First-principles data

Task: estimate the SevenNet-0 (machine-learned potential) result for CdHgMgTe3 (I4mm) (at 1 GPa).
Answer: volume 28 Å³/atom